DFT results

1. HfZrO4 in Pc, N on O's site next to Ta on Hf's site, polar orthorhombic phase, Hf and Zr in alternate (001) planes, charge -2, at a 4-fold site of O, C1 symmetry: PBEsol at r2SCAN's lattice bond length r(N–Ta) in the defect centre 1.980 Å
2. TaN(100) (cubic, clean, distorted), surface N atom (bonded to 2 Ta, and to C of the adsorbate; 0.8 Å above the adsorbate-free surface's top heavy atom) beside reacted CF2 (split into C (on N and Ta) and 2 × F (on Ta)), at a coverage of 0.65/nm²: r2SCAN+rVV10 (remark: the thin slab distorts; the surface is metastable, as it has a lower form; other products may be lower) bond length d(N-Ta) 2.05 Å, length of the N-C bond to the adsorbed species 1.38 Å